{"compound": "gas-phase reaction MoO2Br2 + cyclo[NHSiH2NHSiH2] → MoO2(cyclo[NSiH2NHSiH2])Br + HBr", "system": "second reactant: a molecular model of a silazane ring of two Si; surface modeled: silicon nitride", "method": "ωB97X-D3(BJ)", "remark": "a structure keeps a stray imaginary mode", "entropy of activation at 298 K and 1 bar (singlet pathway, from separated reactants) [J/(mol K)]": -165.5, "zero-point energy correction to the activation enthalpy from separated reactants (singlet pathway) [kJ mol⁻¹]": -11.0}
{"compound": "abstraction reaction Zn(CH3)2 + CH3 → Zn(CH2)(CH3) + CH4 in the gas phase", "method": "ωB97X-D3(BJ)", "activation entropy ΔS‡ at 298 K and 1 bar for the doublet pathway from isolated reactants [J/(mol K)]": -115.6, "zero-point energy correction to the activation enthalpy from separated reactants (doublet pathway) [kJ mol⁻¹]": -1.3}
{"compound": "gas-phase reaction HF + SiH(NH2)3 → H2 + SiF(NH2)3", "system": "second reactant: a molecular model of a hydride on nitride; surface modeled: silicon nitride", "method": "ωB97X-D3(BJ)", "entropy of activation at 298 K and 1 bar (singlet pathway, from separated reactants) [J/(mol K)]": -155.3, "zero-point energy correction to the activation enthalpy from separated reactants (singlet pathway) [kJ mol⁻¹]": 2.8}
{"compound": "gas-phase reaction Hf(N(CH3)2)3Cp + Si(NH2)4 → Hf(NHSi(NH2)3)(N(CH3)2)3 + CpH", "system": "second reactant: a molecular model of an amino group; surface modeled: silicon nitride", "method": "ωB97X-D3(BJ)", "remark": "another of the model's groups binds in the highest saddle, which may lie too low", "entropy of activation at 298 K and 1 bar (singlet pathway, from separated reactants) [J/(mol K)]": -198.2, "zero-point energy correction to the activation enthalpy from separated reactants (singlet pathway) [kJ mol⁻¹]": -9.3}
{"compound": "gas-phase reaction CH3CH2OH + cyclo[CH2SiH2CH2SiH2] → CH3CH2OSiH2CH2SiH2CH3", "system": "second reactant: a molecular model of a carbosilane ring of two Si; surface modeled: a low-k organosilicate", "method": "ωB97X-D3(BJ)", "entropy of activation at 298 K and 1 bar (singlet pathway, from separated reactants) [J/(mol K)]": -163.5, "zero-point energy correction to the activation enthalpy from separated reactants (singlet pathway) [kJ mol⁻¹]": -2.7}
{"compound": "protolytic elimination of HI from SiH2I2 + HCOOH to form SiH2IOCHO in the gas phase", "method": "ωB97X-D3(BJ)", "entropy of activation at 298 K and 1 bar (singlet pathway, from separated reactants) [J/(mol K)]": -174.3, "zero-point energy correction to the activation enthalpy from separated reactants (singlet pathway) [kJ mol⁻¹]": 5.1}
{"compound": "H + SiCl4 → HCl + SiCl3 (abstraction, gas phase)", "method": "ωB97X-D3(BJ)", "activation entropy ΔS‡ at 298 K and 1 bar for the doublet pathway from isolated reactants [J/(mol K)]": -77.5, "zero-point energy correction to the activation enthalpy from separated reactants (doublet pathway) [kJ mol⁻¹]": 3.9}
{"compound": "gas-phase reaction Hf(CH3O)3Cp + cyclo[CH2SiH2CH2SiH2] → Hf(CH2SiH2CH2SiH2(cyclo[CHCHCHCHCH]))(CH3O)3", "system": "second reactant: a molecular model of a carbosilane ring of two Si; surface modeled: a low-k organosilicate", "method": "ωB97X-D3(BJ)", "remark": "another of the model's groups binds in the highest saddle, which may lie too low", "entropy of activation at 298 K and 1 bar (singlet pathway, from separated reactants) [J/(mol K)]": -199.4, "zero-point energy correction to the activation enthalpy from separated reactants (singlet pathway) [kJ mol⁻¹]": 4.9}
{"compound": "gas-phase silylation TiCpCl3 + SiH4 → Ti(SiH3)CpCl2 + HCl", "method": "ωB97X-D3(BJ)", "entropy of activation at 298 K and 1 bar (singlet pathway, from separated reactants) [J/(mol K)]": -158.7, "zero-point energy correction to the activation enthalpy from separated reactants (singlet pathway) [kJ mol⁻¹]": 0.8}
{"compound": "gas-phase ligand exchange MoCp2Cl2 + AlH3 → MoHCp2Cl + AlH2Cl", "method": "ωB97X-D3(BJ)", "entropy of activation at 298 K and 1 bar (singlet pathway, from separated reactants) [J/(mol K)]": -160.3, "zero-point energy correction to the activation enthalpy from separated reactants (singlet pathway) [kJ mol⁻¹]": 6.1}
{"compound": "bimolecular gas-phase O-transfer step from CrO2Cl2 + CO to CrOCl2 + CO2", "method": "ωB97X-D3(BJ)", "remark": "spin-contaminated", "entropy of activation at 298 K and 1 bar (singlet pathway, from separated reactants) [J/(mol K)]": -124.8, "zero-point energy correction to the activation enthalpy from separated reactants (singlet pathway) [kJ mol⁻¹]": 0.0}
{"compound": "gas-phase protolysis MoO2Br2 + (CH3)3CNH2 → MoO2((CH3)3CNH)Br + HBr", "method": "ωB97X-D3(BJ)", "entropy of activation at 298 K and 1 bar (singlet pathway, from separated reactants) [J/(mol K)]": -177.1, "zero-point energy correction to the activation enthalpy from separated reactants (singlet pathway) [kJ mol⁻¹]": -11.6}
{"compound": "gas-phase ligand exchange SiH3N(CH3)2 + AlH(CH3)2 → SiH4 + Al(N(CH3)2)(CH3)2", "method": "ωB97X-D3(BJ)", "entropy of activation at 298 K and 1 bar (singlet pathway, from separated reactants) [J/(mol K)]": -200.7, "zero-point energy correction to the activation enthalpy from separated reactants (singlet pathway) [kJ mol⁻¹]": 12.2}
{"compound": "gas-phase reaction HF + cyclo[NHSiH2NHSiH2] → NH2SiH2NHSiH2F", "system": "second reactant: a molecular model of a silazane ring of two Si; surface modeled: silicon nitride", "method": "ωB97X-D3(BJ)", "remark": "a structure keeps a stray imaginary mode", "entropy of activation at 298 K and 1 bar (singlet pathway, from separated reactants) [J/(mol K)]": -136.2, "zero-point energy correction to the activation enthalpy from separated reactants (singlet pathway) [kJ mol⁻¹]": 3.7}
{"compound": "gas-phase reaction Mo(MeCp)(CO)(NO) + SiH3OH → MoH(OSiH3)(MeCp)(CO)(NO)", "system": "second reactant: a molecular model of a lone silanol, in its smallest model; surface modeled: silica", "method": "ωB97X-D3(BJ)", "entropy of activation at 298 K and 1 bar (singlet pathway, from separated reactants) [J/(mol K)]": -181.7, "zero-point energy correction to the activation enthalpy from separated reactants (singlet pathway) [kJ mol⁻¹]": -4.9}
{"compound": "gas-phase oxidative addition Ru(tmm)(CO)2 + HI → RuH(tmm)I(CO)2", "system": "tmm: trimethylenemethane", "method": "ωB97X-D3(BJ)", "entropy of activation at 298 K and 1 bar (singlet pathway, from separated reactants) [J/(mol K)]": -140.1, "zero-point energy correction to the activation enthalpy from separated reactants (singlet pathway) [kJ mol⁻¹]": 2.6}
{"compound": "gas-phase oxidative addition Ru(PhEt) + H2O → RuH(PhEt)(OH)", "system": "PhEt: ethylbenzene", "method": "ωB97X-D3(BJ) (ωB97X-V for some structures)", "entropy of activation at 298 K and 1 bar (singlet pathway, from separated reactants) [J/(mol K)]": -154.9, "zero-point energy correction to the activation enthalpy from separated reactants (singlet pathway) [kJ mol⁻¹]": -1.2}
{"compound": "gas-phase reaction SiCl(CH3)3 + Si(OH)2(OSiH3)2 → Si(CH3)3(OSi(OH)(OSiH3)2) + HCl", "system": "second reactant: a molecular model of a geminal silanol; surface modeled: silica", "method": "ωB97X-D3(BJ)", "entropy of activation at 298 K and 1 bar (singlet pathway, from separated reactants) [J/(mol K)]": -213.0, "zero-point energy correction to the activation enthalpy from separated reactants (singlet pathway) [kJ mol⁻¹]": 9.6}
{"compound": "gas-phase reaction HCl + SiH3OSiOSiH3 → SiHCl(OSiH3)2", "system": "second reactant: a molecular model of a twofold Si, which is a silylene; surface modeled: silica", "method": "ωB97X-D3(BJ)", "entropy of activation at 298 K and 1 bar (singlet pathway, from separated reactants) [J/(mol K)]": -133.4, "zero-point energy correction to the activation enthalpy from separated reactants (singlet pathway) [kJ mol⁻¹]": -0.1}
{"compound": "gas-phase ligand-exchange reaction BBr3 + SiH3N(CH3)2 → BBr2N(CH3)2 + SiH3Br", "method": "ωB97X-D3(BJ)", "entropy of activation at 298 K and 1 bar (singlet pathway, from separated reactants) [J/(mol K)]": -198.3, "zero-point energy correction to the activation enthalpy from separated reactants (singlet pathway) [kJ mol⁻¹]": 9.9}
{"compound": "the gas-phase protolysis WCl6 + HCOOH → W(HCOO)Cl5 + HCl", "method": "ωB97X-D3(BJ)", "entropy of activation at 298 K and 1 bar (singlet pathway, from separated reactants) [J/(mol K)]": -163.6, "zero-point energy correction to the activation enthalpy from separated reactants (singlet pathway) [kJ mol⁻¹]": -5.7}
{"compound": "gas-phase ligand exchange Ir(acac)(cod) + SiH2Cl2 → Ir(cod)Cl + SiH2ClOC(CH3)(CHC(CH3)(O))", "system": "acac: acetylacetonate, cod: 1,5-cyclooctadiene", "method": "ωB97X-D3(BJ)", "entropy of activation at 298 K and 1 bar (singlet pathway, from separated reactants) [J/(mol K)]": -188.4, "zero-point energy correction to the activation enthalpy from separated reactants (singlet pathway) [kJ mol⁻¹]": 3.4}
{"compound": "gas-phase oxidative addition RhCp(CO) + H2O → RhHCp(OH)(CO)", "method": "ωB97X-D3(BJ)", "entropy of activation at 298 K and 1 bar (singlet pathway, from separated reactants) [J/(mol K)]": -155.2, "zero-point energy correction to the activation enthalpy from separated reactants (singlet pathway) [kJ mol⁻¹]": 1.6}
{"compound": "the gas-phase abstraction TaH3Cp2 + H → TaH2Cp2 + H2", "method": "ωB97X-D3(BJ)", "activation entropy ΔS‡ at 298 K and 1 bar for the doublet pathway from isolated reactants [J/(mol K)]": -79.8, "zero-point energy correction to the activation enthalpy from separated reactants (doublet pathway) [kJ mol⁻¹]": 1.2}
{"compound": "gas-phase reaction MoOCl4 + Si(OCH3)(OSiH3)3 → MoO(CH3O)Cl3 + SiCl(OSiH3)3", "system": "second reactant: a molecular model of a methoxy group; surface modeled: silica", "method": "ωB97X-D3(BJ)", "entropy of activation at 298 K and 1 bar (singlet pathway, from separated reactants) [J/(mol K)]": -239.1, "zero-point energy correction to the activation enthalpy from separated reactants (singlet pathway) [kJ mol⁻¹]": 6.2}
{"compound": "gas-phase reaction HfCp2Cl2 + cyclo[OSiH2OSiH2OSiH2] → Hf(OSiH2OSiH2OSiH2Cl)Cp2Cl", "system": "second reactant: a molecular model of a siloxane ring of three Si; surface modeled: silica", "method": "ωB97X-D3(BJ)", "entropy of activation at 298 K and 1 bar (singlet pathway, from separated reactants) [J/(mol K)]": -202.5, "zero-point energy correction to the activation enthalpy from separated reactants (singlet pathway) [kJ mol⁻¹]": 5.6}
{"compound": "gas-phase ligand exchange Si(CH3)3(N(CH3)2) + Si2H6 → SiH(CH3)3 + CH3N(CH3)SiH2SiH3", "method": "ωB97X-D3(BJ)", "entropy of activation at 298 K and 1 bar (singlet pathway, from separated reactants) [J/(mol K)]": -192.7, "zero-point energy correction to the activation enthalpy from separated reactants (singlet pathway) [kJ mol⁻¹]": 10.9}
{"compound": "abstraction reaction AlCl3 + CH3 → AlCl2 + CH3Cl in the gas phase", "method": "ωB97X-D3(BJ)", "activation entropy ΔS‡ at 298 K and 1 bar for the doublet pathway from isolated reactants [J/(mol K)]": -118.9, "zero-point energy correction to the activation enthalpy from separated reactants (doublet pathway) [kJ mol⁻¹]": 13.1}